1. Pa2FeB10 (Pbam): r2SCAN magnetic moment per atom 0.0 μB/atom
2. AlAuS2 (I-42d, no. 122): r2SCAN magnetic moment per atom 0.0 μB/atom
3. ZnMgSi (Cmmm, no. 65): r2SCAN magnetic moment per atom 0.0 μB/atom
4. Sn3TiO5 (P4mm, no. 99): r2SCAN magnetic moment per atom 0.0 μB/atom